Simulation summary

[HISS] Hf2ZnGa (Amm2): calculated band gap = 0.0 eV
[DFT-LDA] ordered Cd0.75Zn0.25S0.75Te0.25 (P3m1), +3% biaxial strain in the (0001) plane: calculated band gap = 0.0 eV
[HSE] Ba3SiSe4O (R3m): calculated band gap = 3.6 eV
[WC] ScNiZn4 (P-6m2): calculated band gap = 0.0 eV
[DD-RSH-CAM] ordered Rb0.5K1.5S (P-4m2), on the lattice of CsK3S2: calculated band gap = 4.2 eV
[DD-RSH-CAM+SOC] Sn2PbSiO8 (Cmmm): calculated band gap = 3.2 eV
[OFR2] ScPd4InGa2 (P4/mmm): calculated band gap = 0.0 eV
[HSE] BaRhO6I (P312), +4.5% shear strain between [11-20] and [0001]: calculated band gap = 3.4 eV